First-principles data

magnesium cobalt aluminum oxide (Mg30CoAlO32) (P4/mmm, no. 123) by r2SCAN+U → density 3.71 g/cm³, energy above competing phases 27 meV/atom
copper scandium vanadium oxide (Cu5Sc6VO13) (Pmm2, no. 25) by r2SCAN+U → density 4.49 g/cm³, energy above competing phases 47 meV/atom, states at Fermi level 0.02 per eV per atom